1. InGaP2 in R-3m, (11-20) surface, 9.9 Å film: WC ionization potential 4.69 eV
2. Pt4Ni3Sn in I4/mmm, No. 139: GGA-PBEsol magnetic moment 0.25 μB/atom
3. PdAg (11-20) in P-6m2, No. 187, 4.2 Å thick: BLYP work function 4.32 eV
4. Ca3CdO2S2 in Pmm2: r²SCAN formation energy -2.32 eV/atom